Hf2W3Si4 (P21/c) by r²SCAN → ΔHf -0.50 eV/atom
CaPtZn (P-62m) by r²SCAN → resistivity × MFP, worst axis 19.4 ×10⁻¹⁶ Ω m²
CuClF10 (P21/c) by r2SCAN+rVV10 → convex hull distance ΔE_hull 102 meV/atom, cohesive energy 2.03 eV/atom, ρ 3.16 g cm⁻³
Ti5Re4Rh (P4/mmm) by r²SCAN → resistivity × MFP, worst axis 21.3 ×10⁻¹⁶ Ω m²
Ca3In4Al2 (C2/m) by r²SCAN → plasma energy ħω_p 3.16 eV, Fermi-surface rms average of vF 4.90 ×10⁵ m/s, product of resistivity and mean free path 26.8 ×10⁻¹⁶ Ω m², lowest plasma frequency ωp 2.64 eV, largest intraband plasma frequency 3.75 eV, figure of merit ρλ along the optimal transport axis 20.5 ×10⁻¹⁶ Ω m²
Ni3SnS4 (C2) by r²SCAN → nearest-neighbour bond length d(Ni–S) 2.20 Å, nearest-neighbour bond length d(Sn–S) 2.48 Å
ScAuGa (P-6m2) by r²SCAN → C11 220 GPa, C12 112 GPa, C13 57.4 GPa, C33 148 GPa, C44 47.5 GPa
KNaGe2Cl6 (C2/c) by r2SCAN+rVV10 → nearest-neighbour bond length d(Ge–Cl) 2.32 Å, nearest-neighbour bond length d(Na–Cl) 2.78 Å, nearest-neighbour bond length d(K–Cl) 3.10 Å
Mg2Ir2P (P4/mbm) by r²SCAN → volume-normalized absorption cross section of a small nanosphere in water (400–700 nm) 18 μm²/μm³, volume-normalized absorption cross section of a small nanosphere in water (700–1350 nm) 8.3 μm²/μm³
Y2SnTe (P4/mmm) by r2SCAN+rVV10 → nearest-neighbour bond length d(Y–Sn) 3.08 Å, nearest-neighbour bond length d(Y–Te) 3.08 Å
Rb2InRhO4 (P-3m1) by r²SCAN → electron DOS effective mass 15 m0, effective density of states in the conduction band at 300 K 1.5e+21 per cm³, energy difference between the first and second conduction bands 0.72 eV, hole effective mass mh* 7.3 m0, valence band DOS mass 12 m0, effective DOS Nv (T = 300 K) 1.1e+21 per cm³
Zr5PdIn4 (P4/mmm) by r²SCAN → C11 160 GPa, C12 69.2 GPa, C13 85.2 GPa, C33 154 GPa, C44 74.9 GPa, C66 38.5 GPa
Cr3O(PO4)3 (P21/m) by HSE → calculated E_gap 0.00 eV
HgSO4 (Pmn21) by r2SCAN shifted to the HSE06 gap → na(589 nm) 1.93, refractive index n along [010] at λ = 589 nm 1.84, refractive index along the c axis at 589 nm 1.86; vs observed: refractive index = 1.81 (at 589 nm, middle principal value)
CH5N7O3 (C2/c) by r2SCAN+rVV10 → nearest-neighbour bond length d(H–N) 1.01 Å, nearest-neighbour bond length d(O–N) 1.24 Å, nearest-neighbour spacing d(N–N) 1.26 Å, nearest-neighbour bond length d(C–N) 1.31 Å
Cs4GeSb2Cl12 (R-3m) by r2SCAN+rVV10 → convex hull distance ΔE_hull 2 meV/atom, cohesive energy 3.18 eV/atom, ρ 3.56 g cm⁻³, E_form (SOC) -1.679 eV/atom